Computed values

When PbCs2Cl3I3 (R3m) is calculated with DFT (PBEsol), the density is 4.567 g/cm³, the mean distance to the nearest neighbour is 2.966 Å, the lattice constant a is 7.999 Å, the lattice constant c is 18.90 Å and the mean distance from the Pb site to its 3 nearest neighbours is 2.564 Å.
We ran PBEsol+U on TaSbO5 (Pm) and found that its calculated band gap is 1.02 eV.
We ran DFT (PBE) on B2 CuY (at a pressure of 3 GPa) and found that its density of states within about 0.2 eV of the Fermi level is 0.571 states/eV per atom and its mean Fermi velocity is 5.970 10⁵ m/s.
We ran HSE06 hybrid DFT on α-NaMnO2 (C2/m) (remark: not the ground state) and found that its magnetic moment is 1.00 μB/atom.
We ran DFT (PBE) on ScCuS2 (P3m1) (at 3 GPa) (remark: without LO-TO splitting) and found that its highest zone-center phonon is 373 cm-1.
When fluorite calcium fluoride is calculated with DFT (PBE), the mean electronic relative permittivity is 2.297. In experiments on it, the electronic permittivity is 2.044 (fluorite, 200 K).
We ran r2SCAN meta-GGA on ordered Ge0.8Si0.2 (I-4m2) (remark: without LO-TO splitting) and found that its highest zone-center phonon is 404 cm-1.
When ZnMgSi2O6 (R3) ((10-10) biaxial strain, ε_∥ = +1.5%, ε_⊥ = 0) is calculated with MACE-MPA-0 (machine-learned potential), the energy relative to the unstrained cell is 4.938 meV/atom and the mean in-plane stress, positive in tension is 5.479 GPa.
We ran DFT (PBEsol) on AlMo3C2 MAX phase ((0001) biaxial strain, ε_∥ = +2.4%, ε_⊥ = 0) and found that its density of states within about 0.4 eV of the Fermi level is 0.728 states/eV per atom, its energy relative to the unstrained cell is 22.24 meV/atom and its mean in-plane stress, positive in tension is 11.25 GPa.
When MoWTiSi6 (Fmm2) is calculated with MACE-MPA-0 (machine-learned potential) (remark: without LO-TO splitting), the highest zone-center phonon is 387 cm-1.
We ran PBE+D3(BJ) on defect chalcopyrite CdGa2S4 (I-4) and found that its calculated smallest direct gap is 2.282 eV. In the lab, CdGa2S4 (I-4) shows a smallest direct gap of 3.25 eV (thiogallate, 300 K, forbidden transition, optical).
We ran DFT (PBEsol) on SnGeSi2O8 (Imm2) (ε_biax = +1% in the (010) plane) and found that its longest distance from O to its first shell of neighbours is 2.027 Å and its strain normal to the (010) plane is -0.322 %.